DFT results

At the DFT (r2SCAN) level, the (100) surface of W2RuNi [I4/mmm] (7.6 Å film) shows a specific surface energy of 3.37 J/m^2.

At the DFT-PBEsol level, the ordered Cd0.2Zn0.8S0.6Te0.4(010) surface [Imm2] (6.1 Å film) shows a specific surface energy of 0.41 J/m^2.

According to hybrid DFT (HSE06), the Hg2CdS3(100) surface [I-4m2] (6.2 Å film) has a specific surface energy of 0.30 J/m^2.

At the EAM (force field) level, the AgAu(110) surface [Pmma] (12.2 Å film) shows a specific surface energy of 1.15 J/m^2.

At the r2SCAN+SOC level, the Ga2Zn3Ag2(001) surface [C2/m] (19.6 Å film) (remark: doubtful: it includes the strain energy of another functional's geometry) shows a specific surface energy of 0.68 J/m^2.

At the DFT (r2SCAN) level, the (100) surface of BaSrMgAs2 [Cmc21] (9.0 Å film) shows a specific surface energy of 0.88 J/m^2.

According to SevenNet-l3i5 (machine-learned potential), the L10 NiCo(110) surface (6.9 Å film) has a specific surface energy of 2.68 J/m^2.

At the DFT (r2SCAN) level, the ScRbGeBr6(11-20) surface [P312] (10.5 Å film) (remark: doubtful: it includes the strain energy of another functional's geometry) shows a specific surface energy of 0.16 J/m^2.

At the DFT (r2SCAN) level, the (001) surface of Zr2Sn [I4/mmm] (14.3 Å film) shows a specific surface energy of 2.42 J/m^2.

According to MACE-MPA-0 (machine-learned potential), the In4Ir5Fe(101) surface [P4/mmm] (11.9 Å film) has a specific surface energy of 1.66 J/m^2.

At the DFT-PBEsol level, the BiAgBaS3(100) surface [P21/m] (8.2 Å film) shows a specific surface energy of 0.53 J/m^2.

According to r2SCAN+rVV10+SOC, the Tl5LaS4(110) surface [C2/m] (8.1 Å film) (remark: doubtful: it includes the strain energy of another functional's geometry) has a specific surface energy of 0.49 J/m^2.

According to r2SCAN+SOC, the SnCu2Sc2(100) surface [P4/mbm] (3.5 Å film) has a specific surface energy of 1.47 J/m^2.

At the DFT (r2SCAN) level, the ZrCa2O4(010) surface [Pbam] (4.9 Å film) shows a specific surface energy of 1.32 J/m^2.

According to hybrid DFT (HSE06), the IrNaRb2Br6(11-20) surface [P-3m1] (11.0 Å film) has a specific surface energy of 0.12 J/m^2.

At the r2SCAN+SOC level, the AuV2S4(110) surface [Imm2] (12.3 Å film) (remark: doubtful: it includes the strain energy of another functional's geometry) shows a specific surface energy of 0.93 J/m^2.

At the HSE12s+SOC level, the InPd2Sr(10-10) surface [R-3m] (8.0 Å film) (remark: doubtful: it includes the strain energy of another functional's geometry) shows a specific surface energy of 0.91 J/m^2.

At the hybrid DFT (HSE06) level, the AuPt2Sr4(0001) surface [R-3m] (8.5 Å film) (remark: doubtful: it includes the strain energy of another functional's geometry) shows a specific surface energy of 0.39 J/m^2.

According to SevenNet-l3i5+D3(BJ) (machine-learned potential), the AgKF6(11-20) surface [R-3m] (3.8 Å film) has a specific surface energy of 0.18 J/m^2.

According to optB88-vdW, the (11-20) surface of CoAuIn3 [P3m1] (9.0 Å film) (remark: doubtful: it includes the strain energy of another functional's geometry) has a specific surface energy of 0.85 J/m^2.

At the DFT (LDA) level, the (100) surface of Al2BAs3 [I-4m2] (9.4 Å film) (remark: doubtful: it includes the strain energy of another functional's geometry) shows a specific surface energy of 0.87 J/m^2.

According to MACE-MPA-0 (machine-learned potential), the (10-10) surface of YSc2Pd4In [R-3m] (5.4 Å film) has a specific surface energy of 1.05 J/m^2.

At the PET-OMat-S (machine-learned potential) level, the CoTa(10-10) surface [P63/mmc] (4.3 Å film) shows a specific surface energy of 2.71 J/m^2.

At the DFT (r2SCAN) level, the Pd4LaGe2(001) surface [P42/mnm] (9.8 Å film) shows a specific surface energy of 1.44 J/m^2.